DFT results

Crystal & System & Theory & Remark & Shortest H-Pt bond length between adsorbate and surface [Å] \\
\hline
SiH(NMe2)3 adsorbed on bare Pt(111) & molecularly adsorbed at 0.94 per nm² & rev-vdW-DF2 & at best metastable, as a reacted form is lower in r2SCAN+rVV10 & 1.68 \\